PBE predicts that Sc3AlO (space group Pm-3m) has a decomposition energy ΔEd (compound minus competing phases) of -64 meV/atom.
r²SCAN gives Bi2Si2O7 (space group P-421m) (no spin) a volume per atom of 15.2 Å^3/atom.
PBE predicts that BiCuSCl2 (space group Cmcm) has a formation energy per atom of -0.60 eV per atom.
r²SCAN gives ThIr2Sn2 (space group P4/nmm) a density ρ of 13.24 g/cm^3, a cohesive energy Ec of 5.97 eV per atom and a N(EF) of 0.612 per eV per atom.
r2SCAN+rVV10 gives Cr3Si11O16Se9 (space group C2/m) a maximum on-site magnetic moment of 2.89 Bohr magnetons, a magnetisation μ0M of 0.00 T and an energy change from FM to the most stable non-FM ordering of -27 meV per magnetic atom.
r2SCAN+rVV10 gives Al2O2ClF (space group P2_1/m) a volume per atom of 13.1 Å^3/atom.
r²SCAN predicts that CuFe3Sb2O8 (space group R-3m) has a magnetic moment per atom of 0.00 μB per atom.
r²SCAN predicts that 9R hexagonal perovskite CsCoF3 has a magnetic moment per atom of 0.00 μB per atom.
r²SCAN gives Fe3HfN4 (space group R3m) a formation energy per atom of -0.58 eV per atom.
Experimentally, Th3B2C3 (P2/m) has a density of 9.94 g/cm³ (from unit cell). r²SCAN gives Th3B2C3 (space group P2/m) a density ρ of 9.66 g/cm^3, a decomposition energy ΔEd (compound minus competing phases) of 2 meV/atom, a cohesive energy Ec of 7.17 eV per atom and a N(EF) of 0.298 per eV per atom.
r2SCAN+U predicts that Ti3F11 (space group C2) has a density ρ of 2.29 g/cm^3 and a decomposition energy ΔEd (compound minus competing phases) of 90 meV/atom.
r2SCAN+U gives Li5Mn3F12 (space group P1) a formation energy per atom of -2.99 eV per atom.